## Li₂CoMn₃O₈ (R3m)
MACE-MPA-0 (machine-learned potential) results
cell volume per atom: 10 A^3/atom

## tetragonal KNbO₃
GW (G₀W₀@LDA) results
calculated bandgap: 3.0 eV

## SnGeSi (Imma)
r²SCAN results
remark: doubtful
DOS within ~0.2 eV of EF: 0.030 states/eV per atom

## beta-SiC, +2.4% uniaxial strain along [001], other dimensions held
GFN1-xTB (tight binding) results
ΔE vs. the undeformed cell: 6.569 meV per atom
axial stress under uniaxial loading (tensile positive): 7.714 GPa

## InGa₄Al₃N₈ (Cm), +2% uniaxial strain along [001]
GGA-PBE results
calculated bandgap: 1.6 eV

## ZrTiV₄Si₁₂ (P2), +0.75% shear strain between [100] and [010]
vdW-DF-cx results
DOS within ~0.4 eV of EF: 0.369 states/eV per atom
ΔE vs. the undeformed cell: 0.274 meV per atom
shear stress σs: 0.868 GPa

## Ag₃AsO₄ (P4̄3n)
GGA-PBE results
remark: doubtful
DOS within ~0.4 eV of EF: 0.081 states/eV per atom

## ordered Ge₀.₅Si₀.₅O₂ (I4̄m2)
r²SCAN results
average electron effective mass: 0.39 m₀

## InGa₅Te₆, ultrathin sheet, -2.4% biaxial strain in its plane
r2SCAN+D3(BJ) results
harmonic mean of the directional hole effective masses: 0.382 m₀

## CdBrI, sheet, -0.8% biaxial strain in its plane
PBE0@PBE results
remark: doubtful
ionization potential (IP): 7.4 eV

## HfTiNb2N4 (P2/m), +1.5% biaxial strain in the (001) plane
r²SCAN results
cell volume per atom: 11 A^3/atom

## SiP, ultrathin sheet, +2% biaxial strain in its plane
GGA-PBEsol results
CBM depth below vacuum: 4.1 eV